1. LaCuO3 (Pm-3m): r2SCAN+U density 7.32 g/cm^3, energy relative to competing phases 37 meV atom⁻¹
2. L10 MnGa (P4/mmm): r2SCAN+rVV10 density 7.43 g/cm^3, energy relative to competing phases -56 meV atom⁻¹, atomisation energy per atom 3.50 eV atom⁻¹, N(EF) 0.33 per eV per atom
3. Fe5Ga2Si (P4/mmm, no. 123): DFT (r2SCAN) density 7.67 g/cm^3, energy relative to competing phases 138 meV atom⁻¹, atomisation energy per atom 4.24 eV atom⁻¹, N(EF) 0.70 per eV per atom
4. ZrW2O8 (C2/c, no. 15): r2SCAN+rVV10 density 6.97 g/cm^3, energy relative to competing phases 30 meV atom⁻¹, atomisation energy per atom 6.85 eV atom⁻¹ [measured: ZrW2O8 (P213): density 5.08 g/cm³]
5. Na2HgSiTe4 (I-42m, no. 121): DFT (r2SCAN) density 5.40 g/cm^3, energy relative to competing phases 37 meV atom⁻¹, atomisation energy per atom 2.57 eV atom⁻¹
6. RbAuPb2 (Cmcm, no. 63): DFT (r2SCAN) density 8.89 g/cm^3, energy relative to competing phases -11 meV atom⁻¹, atomisation energy per atom 2.75 eV atom⁻¹, N(EF) 0.28 per eV per atom
7. ZrNi5B2 (Immm, no. 71): DFT (r2SCAN) density 8.08 g/cm^3, energy relative to competing phases 22 meV atom⁻¹, atomisation energy per atom 5.61 eV atom⁻¹, N(EF) 0.39 per eV per atom
8. BeCdGe2As4 (I-4, no. 82): r2SCAN+rVV10 density 5.30 g/cm^3, energy relative to competing phases 38 meV atom⁻¹, atomisation energy per atom 3.35 eV atom⁻¹
9. ordered InSb0.75P0.25 (P-43m, no. 215): r2SCAN+rVV10 density 5.52 g/cm^3, energy relative to competing phases 34 meV atom⁻¹, atomisation energy per atom 3.02 eV atom⁻¹
10. InGaSeS2 (Cmc21): r2SCAN+rVV10 density 4.66 g/cm^3, energy relative to competing phases -7 meV atom⁻¹, atomisation energy per atom 3.66 eV atom⁻¹
11. EuSnI4 (P2/c): DFT (r2SCAN) density 4.82 g/cm^3, energy relative to competing phases 34 meV atom⁻¹, atomisation energy per atom 2.91 eV atom⁻¹
12. ordered ZnSe0.25S0.75 (Pmn21, no. 31): r2SCAN+rVV10 density 4.51 g/cm^3, energy relative to competing phases 7 meV atom⁻¹, atomisation energy per atom 3.26 eV atom⁻¹
13. ZrPd3In2 (P-3m1): DFT (r2SCAN) density 9.99 g/cm^3, energy relative to competing phases 22 meV atom⁻¹, atomisation energy per atom 4.47 eV atom⁻¹, N(EF) 0.51 per eV per atom
14. CaPtGe (Pnma): DFT (r2SCAN) density 8.69 g/cm^3, energy relative to competing phases -20 meV atom⁻¹, atomisation energy per atom 4.86 eV atom⁻¹, N(EF) 0.41 per eV per atom
15. Pd5Cd2In (I4/mmm): r2SCAN+rVV10 density 11.18 g/cm^3, energy relative to competing phases 12 meV atom⁻¹, atomisation energy per atom 3.92 eV atom⁻¹, N(EF) 0.30 per eV per atom
16. AgZn3GaS5 (P1, no. 1): r2SCAN+rVV10 density 4.41 g/cm^3, energy relative to competing phases 13 meV atom⁻¹, atomisation energy per atom 3.48 eV atom⁻¹
17. Y3Ni2Cu9 (Immm, no. 71): DFT (r2SCAN) density 7.48 g/cm^3, energy relative to competing phases 44 meV atom⁻¹, atomisation energy per atom 4.24 eV atom⁻¹, N(EF) 0.46 per eV per atom
18. CuGeAsTe (R3m): DFT (r2SCAN) density 5.73 g/cm^3, energy relative to competing phases 49 meV atom⁻¹, atomisation energy per atom 3.28 eV atom⁻¹, N(EF) 0.25 per eV per atom
19. β-InSe: optB86b-vdW density 5.38 g/cm^3, energy relative to competing phases -15 meV atom⁻¹ [measured: density 5.55 g/cm³ (hexagonal)]
20. Ti2GeO6 (P-31m): DFT (r2SCAN) density 5.00 g/cm^3, energy relative to competing phases 135 meV atom⁻¹, atomisation energy per atom 6.05 eV atom⁻¹
21. MgCdSeS (Pna21): DFT (r2SCAN) density 4.00 g/cm^3, energy relative to competing phases 48 meV atom⁻¹, atomisation energy per atom 3.24 eV atom⁻¹
22. SrNi2Ge (P63/mmc): DFT (r2SCAN) density 6.07 g/cm^3, energy relative to competing phases -1 meV atom⁻¹, atomisation energy per atom 4.15 eV atom⁻¹, N(EF) 0.55 per eV per atom
23. SiSe (Cmc21, no. 36): DFT (r2SCAN) density 3.47 g/cm^3, energy relative to competing phases 54 meV atom⁻¹, atomisation energy per atom 3.94 eV atom⁻¹
24. Sr3Cu2Ge3 (Cmcm, no. 63): DFT (r2SCAN) density 5.14 g/cm^3, energy relative to competing phases 36 meV atom⁻¹, atomisation energy per atom 3.60 eV atom⁻¹, N(EF) 0.55 per eV per atom
25. CaScAlSiO6 (P21/c): DFT (r2SCAN) density 3.35 g/cm^3, energy relative to competing phases 11 meV atom⁻¹, atomisation energy per atom 6.59 eV atom⁻¹
26. Dy2Fe14Al3 (R-3m, no. 166): DFT (r2SCAN) density 7.37 g/cm^3, energy relative to competing phases 86 meV atom⁻¹, N(EF) 0.85 per eV per atom
27. CaV4O6 (P21/m): r2SCAN+U density 4.90 g/cm^3, energy relative to competing phases 17 meV atom⁻¹
28. Hf2TcAl (P4/mmm): DFT (r2SCAN) density 11.18 g/cm^3, energy relative to competing phases -7 meV atom⁻¹, atomisation energy per atom 6.23 eV atom⁻¹, N(EF) 0.24 per eV per atom
29. Sr3MgTa2O9 (P-3m1, no. 164): DFT (r2SCAN) density 6.84 g/cm^3, energy relative to competing phases 10 meV atom⁻¹, atomisation energy per atom 6.55 eV atom⁻¹
30. Cs3Hg6Tl (R-3m, no. 166): DFT (r2SCAN) density 7.29 g/cm^3, energy relative to competing phases 33 meV atom⁻¹, atomisation energy per atom 0.92 eV atom⁻¹, N(EF) 0.73 per eV per atom
31. ordered Mg0.25Hg0.5Zn0.25Se (I-4, no. 82): r2SCAN+rVV10 density 6.34 g/cm^3, energy relative to competing phases 30 meV atom⁻¹, atomisation energy per atom 2.65 eV atom⁻¹
32. ScNi2Ga (Fm-3m): DFT (r2SCAN) density 7.18 g/cm^3, energy relative to competing phases 26 meV atom⁻¹, atomisation energy per atom 4.60 eV atom⁻¹, N(EF) 0.57 per eV per atom